Computed values

According to r²SCAN, β-SrAl$_{2}$O$_{4}$ (#173) has a bulk modulus of 88 GPa.

According to r²SCAN, HfRhGa$_{5}$ (#123) has a computed band gap with spin-orbit coupling of 0.00 eV.

According to r²SCAN, La$_{2}$In$_{2}$Ge (#63) has a field gradient Vzz (Ge) of -6.08 ×10²¹ V/m², a field gradient's asymmetry (Ge) of 0.37, a quadrupole coupling size (Ge) of 28.8 MHz and a highest NQR line (Ge) of 4.75 MHz.

According to r²SCAN, Eu2 H8 Th1 (Immm) has a computed least direct gap of 0.31 eV and a computed band gap with spin-orbit coupling of 0.07 eV.

At the r2SCAN+rVV10 level, Tm$_{5}$Sb$_{3}$ (#193) shows a net moment without 4f moments of 0.74 μB per formula unit, a magnetisation without 4f moments of 0.042 T and a spin polarisation at Fermi level percent without 4f moments of -7.

At the r²SCAN level, Mn6CoPt (P4/mmm) shows a log moment slope with log volume of 0.70 and a hydrostatic bulk modulus of 122 GPa.

According to r²SCAN, ZrTi2Pd4Sb4 (Pm) has an elastic constant (C11) of 135 GPa, an elastic constant (C12) of 87.8 GPa, an elastic constant (C13) of 82.4 GPa, an elastic constant (C22) of 147 GPa, an elastic constant (C23) of 98.6 GPa and an elastic constant (C33) of 206 GPa.

According to r2SCAN shifted to the HSE06 gap, BaCe(AsO$_{4}$)$_{2}$ (#147) has an onset of direct absorption at 1 per μm of 3.62 eV, a computed onset above band gap of 0.23 eV, an onset of direct absorption at 10 per μm of 3.94 eV, a direct absorption at 589 nm of 0.00 per μm and an efficiency of an ideal solar cell 0.5 μm thick by direct absorption of 0.9 %.

At the r²SCAN level, the Mössbauer hyperfine parameters of 119Sn in ErV$_{6}$Sn$_{6}$ (#191) shows a mean isomer shift against CaSnO3 or SnO2 of 1.78 mm/s.

At the r²SCAN level, La$_{2}$PdSn$_{6}$ (#38) shows a shear modulus of 38.6 GPa, a Young's modulus of 96.5 GPa, a Poisson ratio of 0.25, a density of 7.35 g/cm³, a hydrostatic bulk modulus of 64.2 GPa and a universal anisotropy index of 0.12.

According to r²SCAN, AmP (#225) (remark: metallic, and in good metals electrons carry most of the heat) has a bulk over shear modulus of 1.45, a longitudinal sound speed of 3.77 km/s, a transverse sound speed of 2.26 km/s, a mean sound speed of 2.50 km/s, a Debye temperature of 257 K and a minimum lattice thermal conductivity of 0.55 W/(m K).

At the r²SCAN level, InTi$_{5}$S$_{8}$ (#12) shows a bulk modulus of 64 GPa.